## CoPtNi (space group Imm2), (010) surface, 5.4 Å film
PBE results
theoretical band gap: 0.00 eV

## In2AlGaP2As2 (space group Fmm2)
GW (G0W0 from PBEsol) results
theoretical band gap: 1.25 eV

## CsErSe4 (space group P4/nbm), (100)-oriented surface, 6.1 Å slab
PBEsol results
remark: not the ground state
theoretical band gap: 0.16 eV

## Zn2GaIn3O8 (space group R-3m)
HSE06@PBE results
theoretical band gap: 2.76 eV